Computed values

## SiHCl$_3$ [Pnma]
r²SCAN+D4 results
mean atomic volume: 25 A^3/atom